DFT results

cubic Ge$_{3}$N$_{4}$ (I$\bar{4}$3d, No. 220) / DFT (PBE) / cell length a 6.874 angstrom
In5As4Sb (Cm), Pb substituting for In (site 1 of 5), 6.67% Pb / DFT (PBEsol) / cell length a 14.55 angstrom / b-axis length 4.394 angstrom / lattice parameter c 10.75 angstrom / avg. dopant–NN distance (4 neighbors) 2.791 angstrom / volumetric strain based on volume per atom 1.517 %